r2SCAN+U predicts that Mn2TiO4 (P4322) (at 600 K) has a 50% thermal conductivity accumulation frequency of 55 cm-1 and a 90% thermal conductivity accumulation frequency of 103 cm-1.

DFT (r2SCAN) predicts that Y3MgAlS7 (P63, no. 173) (remark: signs depend on the cell's orientation) has a piezoelectric constant d14 of 1.4 pC/N, a piezoelectric constant d15 of 0.7 pC/N, a piezoelectric constant d31 of 1.2 pC/N and a piezoelectric constant d33 of -9.8 pC/N.

DFT (r2SCAN) gives YRhSi (Pnma, no. 62) a superconducting pairing gap of 0.039 meV, a λL of 78 nm, a SC coherence length (ξ) of 1500 nm, a γ (with electron-phonon mass enhancement) of 4.0 mJ/(K² mol of formula units), a D(EF) including both spins of 0.41 per eV per atom and a ħω_p of 3.0 eV.

r2SCAN + spin-orbit coupling predicts that electrons in Mg6HfS8 (Fm-3m, no. 225) has a Seebeck coefficient at 300 K and a carrier concentration of 1e+18 cm⁻³ of -667 uV/K, a Seebeck coefficient at 300 K and a carrier concentration of 1e+19 cm⁻³ of -469 uV/K, a Seebeck coefficient at 300 K and a carrier concentration of 1e+20 cm⁻³ of -272 uV/K and a Seebeck coefficient at 300 K and a carrier concentration of 1e+21 cm⁻³ of -86 uV/K.